DFT results

With DFT-HSE06, we obtain for TiAsH (space group F-43m) an energy of formation of -0.02 eV/atom.